| Crystal | System | Theory | Remark | C 1s BE shift with respect to C attached to 3 H and one N in the free CpHf(NMe2)3 molecule [eV] |
|---|---|---|---|---|
| fluorinated monoclinic HfO<sub>2</sub>(-111) surface (18.3 F/nm²) | C atom (bonded to 3 H and N; 5.7 Å above the adsorbate-free surface's top heavy atom; one of 5 alike) of intact adsorbed HfCp(NMe2)3, areal coverage of 0.76 per square nanometer | PBEsol ΔSCF on r2SCAN+rVV10 geometries | not checked against measurements; the surface is metastable, as it has a lower form; a bond of the surface opens | 1.48 |